Simulation summary

## rutile SnO2 [#136], Cr_Sn defect, charge 0, spin 1, about D2h symmetry, nucleus: Cr with 6 O at 1.93 to 1.96 Å, part of the defect and with the most spin
DD-PBE0 on HSE06 geometries results
remark: not checked against measurements
quadrupole coupling eQVzz/h of ⁵³Cr: 36.6 MHz

## Si2N2O [#36], Cr_Si defect, charge 0, spin 1, about C1 symmetry, nucleus: Cr with 1 O at 1.73 Å and 3 N at 1.82 to 1.84 Å, part of the defect and with the most spin
DD-PBE0 on HSE06 geometries results
remark: not checked against measurements
quadrupole coupling eQVzz/h of ⁵³Cr: -4.22 MHz